Calculated properties

r²SCAN run on Na2B6Se3 (R-3c) finished: formation energy = -0.39 eV atom⁻¹
r²SCAN run on Li2PtO2 (Immm) finished: calculated band gap = 2.09 eV
r²SCAN run on BaY2Mg2C3 (P4mm) finished: atomic volume = 23.7 Å³ per atom
r²SCAN run on Fe3Sn6Sb (C2/m) finished: theoretical density = 7.91 g/cm³, decomposition energy ΔEd (compound minus competing phases) = 234 meV atom⁻¹, cohesive energy per atom = 3.38 eV atom⁻¹, total density of states (TDOS) at EF = 0.47 per eV per atom
r²SCAN run on PtSc2O4 (Immm), spin-unpolarized finished: atomic volume = 12.6 Å³ per atom
r2SCAN+rVV10 run on Ta2WO7 (P2_1/c) finished: atomic volume = 11.6 Å³ per atom
r2SCAN+rVV10 run on SrBi5O9 (P1) (remark: the magnetic order is undecided) finished: total magnetic moment per atom = 0.00 μB/atom
r2SCAN+rVV10 run on TiCuSb (F-43m) finished: atomic volume = 18.6 Å³ per atom